DFT results

crystal	symmetry	case	functional	remark	three-axis-averaged transverse orbital Δρ/ρ(0) at Bℓ = 100 T nm (ℓ the mean free path) [%]	three-axis-averaged transverse orbital Δρ/ρ(0) at Bℓ = 1000 T nm (ℓ the mean free path) [%]	longitudinal orbital magnetoresistance Δρ/ρ at Bℓ = 100 T nm, averaged over three axes [%]	longitudinal orbital magnetoresistance Δρ/ρ at Bℓ = 1000 T nm, averaged over three axes [%]
Ba2Pd	Pnma	r2SCAN structure, axes b < a < c	PBEsol + Boltzmann transport with a constant mean free path	not checked against measurements	3.3	74	1.4	20
hexagonal BaTiS3	P63/mmc	r2SCAN structure	r2SCAN + spin-orbit coupling + Boltzmann transport with a constant mean free path	not checked against measurements; its Fermi surface is small, so slight doping could change this greatly; it has a gap, or nearly one, in some functional, so may be no metal	4.8	160	1.6	13